First-principles data

reduced-density amorphous InGaZnO<sub>4</sub> (ρ = 5.24 g cm⁻³), In atom (bonded to 6 O; 3.83 Å from the defect) at interstitial H (charge +1; as a hydroxyl; nearest metals Ga at 2.5 Å, Ga at 2.6 Å, Zn at 2.6 Å, In at 2.7 Å and Ga at 2.9 Å) by r2SCAN (remark: not checked against measurements; a learned potential made the glass; without the cell's charged background, about 0.2 eV higher per unit of positive charge; with the core hole its sign may differ) -> initial-state In 1s core-level binding energy shift relative to the In average in the defect-free film 0.04 eV, initial-state In 1s core-level binding energy shift relative to the same atom in the defect-free structure 0.00 eV